Calculations on a cadmium divacancy in CdTe (charge -2, atom: Te with 1 Te at 2.81 Å and 2 Cd at 2.89 Å, 2.1 Å from the defect) with r²SCAN ΔSCF (remark: such values missed their lab check, which had only other elements; less sure, as charge may have moved towards the hole) yield a change in tellurium 3d binding energy from its perfect-crystal value of 0.04 eV and a final-state term of the Te 3d CLS (referenced to the defect-free bulk) of -0.06 eV. Calculations on a rhodium atom occupying an indium lattice site in cubic In2O3 (charge +1, spin 1/2, on the In site with 6 O at a mean 2.18 Å, about Ci symmetry, nucleus: Rh with 6 O at 1.99 to 2.05 Å, part of the defect and with the most spin) with PBEsol on HSE06 geometries yield a net unpaired spin inside the atomic Voronoi polyhedron of 0.595 electrons. Calculations on an O atom (bonded to 2 In and 1 Ga at 1.83 to 2.17 Å) in amorphous indium gallium zinc oxide with an atomic ratio of In:Ga:Zn = 2:3:1 (undefected host, quenched structure no. 7) with r²SCAN (remark: such values missed their lab check; a learned potential made the glass) yield a ¹⁷O QCC (C_Q) of 5.37 MHz and an EFG asymmetry parameter η of 0.56. With HSE06 (relaxed in HSE06), we obtain for O interstitial in amorphous In-Ga-O (In:Ga = 1:1) (site that relaxes to a peroxide ion in charge state 0, with one O bonded to Ga at 1.94 Å and In at 2.27 Å and the second O to two Ga at 1.89 and 2.07 Å, EF = E_CBM, μ referenced to ½O2) (remark: a learned potential made the glass; not checked against measurements, and a related check on crystals missed; one site in one model) a formation energy of the defect in the 0 charge state of 0.81 eV, a formation energy of the defect in the -1 charge state of 0.64 eV and a formation energy of the defect in the -2 charge state of -0.51 eV. With PBEsol, we obtain for Ruddlesden-Popper Sr5Ti4O13 with 4 Sr replaced by Ba per 2 formula units (lowest arrangement found, stress-free, space group Fmm2, the ideal Ruddlesden-Popper cell's axes a ≤ b, single domain at 0 K and fixed strain) (remark: the same calculation in r2SCAN+rVV10 missed its lab check; functionals disagree on how polar it is; the cell is polar, so this may be a frozen ferroelectric's response) a mean static relative permittivity of 156, an εs along a of 205, a total (electronic + ionic) dielectric constant along b of 205 and a static permittivity parallel to the c axis of 57.5. Calculations on the aqueous cleavage of the Si-N bond of the silicon-rich nitride cluster model Si(SiH3)3-NHSiH3 by HF (3 additional explicit water molecules, 1 M etchant, associative mechanism) with ωB97M-V/C-PCM//B3LYP-D4 (remark: this method missed its lab check; no saddle was found, so a constrained structure stands in for it) yield a G_rel(TS2) at 25 °C (Si–N bond rupture, isolated reactants = 0) of 18.5 kJ/mol. With DD-RSH-CAM, we obtain for a carbon atom occupying a selenium lattice site in paraguanajuatite (Bi2Se3) (Wyckoff 6c, CN = 3 (Bi), d_avg = 2.85 Å) (remark: this charge state isn't settled) a minimum C–Bi interatomic distance in charge state -1 of 2.31 Å, a C dopant offset from the lattice site at q = -1 of 0.68 Å, a minimum C–Bi interatomic distance in charge state -2 of 2.22 Å and a C dopant offset from the lattice site at q = -2 of 0.55 Å. Calculations on a surface Ir atom (bonded to H and 9 Ir, and to Al of the adsorbate; 0.1 Å above the adsorbate-free surface's top heavy atom) beside the adsorbed product of the step AlHMe2 → AlMe2* + H* on bare Ir(111) surface (θ = 0.98 nm⁻²) with r²SCAN+rVV10 (remark: the product may have lower forms) yield a bond distance R(Ir–H) of 1.80 Å, a smallest bond length d(Ir–Ir) of 2.72 Å, a longest Ir-Ir bond distance of 2.80 Å and an Ir–Al bond length to the adsorbate of 2.46 Å. With ωB97M-V//r²SCAN+rVV10, we obtain for octafluorocyclobutane adsorbed on fluorinated rutile SnO2(110), with 4.7 terminal F and 4.7 bridging F per nm² (undissociated, 0.78 molecules/nm²) (remark: not checked against measurements; depends on the slab's thickness) an Ead (negative values indicate attraction to the surface) of -0.48 eV. With r²SCAN, we obtain for an In atom (bonded to 5 O; 3.75 Å from the defect) at an O vacancy holding one H (charge -1; as H on metal; the missing O was bonded to 3 In and 1 Ga; nearest metals Ga at 1.8 Å, In at 2.2 Å, In at 2.4 Å, In at 2.7 Å and Ga at 2.8 Å) in amorphous In-Ga-O with In:Ga = 1:2 (remark: not checked against measurements; a learned potential made the glass; metals trap two of the electrons, and in HSE06 such forms are almost never as stable as charge +1; includes a lasting rearrangement of the glass; without the cell's charged background, about 0.2 eV higher per unit of positive charge; with the core hole its sign may differ) an In 1s binding energy shift without final-state effects, relative to the In average in the defect-free film of 0.20 eV and an In 1s binding energy shift in the initial-state approximation, relative to the same atom without the defect of 0.13 eV. Calculations on CH3OH* + I* → CH3O* + HI* over Mo(321) at an I precoverage of 5.4 per nm² (periodic surface cell of 1.11 square nanometres) with harmonic transition-state theory on optB88-vdW//rev-vdW-DF2 (remark: the same calculation in rev-vdW-DF2 missed its lab check on clean surfaces' barriers) yield a log10 of the forward rate constant in site⁻¹ s⁻¹ at 200 °C and unit coverages of 9.3, a log10 of the forward rate constant in site⁻¹ s⁻¹ at 300 °C and unit coverages of 9.9, a log10 of the forward rate constant in site⁻¹ s⁻¹ at 400 °C and unit coverages of 10.4 and a log10 of the site-normalized backward rate constant in s⁻¹ at unit coverages, 300 °C of 8.9. Calculations on cubic SrTiO3 (Pm-3m) with F on 4.17% of the O sites (2.1×10²¹ cm⁻³) (periodic array of neutral dopants, at the undoped r2SCAN lattice, no spin-orbit coupling) with LAK on r²SCAN geometries (remark: the same calculation in HSE06 missed its lab check; forms that distort the whole host were lower) yield a Fermi level relative to the valence band maximum of 2.905 eV, an optical effective mass of electrons m*_opt of 0.902 m₀ and a Drude plasma frequency of 1.79 eV. Calculations on a freestanding (112)-oriented tetragonal HfO2 (P42/nmc) thin film with a thickness of 8 cation layers (top and bottom surfaces each with 3 HF added per 36 Å², Miller indices of the 3.6 × 3.6 × 5.2 Å cell) with r²SCAN+rVV10 (remark: not checked against measurements; the bare film is only metastable; it may have no barrier to the lower form; only metastable) yield an average adsorption energy E_ads per HF molecule, referenced to the clean slab (negative if favourable) of -2.292 eV. Calculations on the complex formed by a tellurium atom occupying a phosphorus lattice site and a nitrogen atom occupying a phosphorus lattice site in GaP (charge +1, atom: Te with 4 Ga at 2.63 to 2.67 Å, part of the defect) with HSE06 ΔSCF on r²SCAN geometries (remark: such values missed their lab check, which had only other elements; one k-point can split like atoms by about 0.3 eV) yield a Te 3d core-level shift with respect to Te_P in the +1 charge state of -0.03 eV. Calculations on the process NH2OH + SiH(GeH3)3 → SiH(GeH3)2(ONH2) + GeH4 in the aqueous phase (1 molar in pure water, molecules treated as undissociated, explicit solvent omitted) with ωB97M-V/SMD//B3LYP-D4 (remark: checked against only a few measurements) yield a reaction Gibbs energy ΔrG at 25 °C of -42.5 kJ/mol and an electronic energy difference ΔEel (products minus reactants) of -35.2 kJ/mol. With r²SCAN+rVV10, we obtain for polar orthorhombic (Pca21) Hf0.5Zr0.5O2 ((101) film at +2% biaxial strain, one quasi-random Hf16Zr16O64 cell, lowest unconstrained path found for polarization reversal in 32 formula units) (remark: not checked against measurements; its saddle is one of uniform reversal) a barrier height for polarization switching of 41.8 meV per formula unit.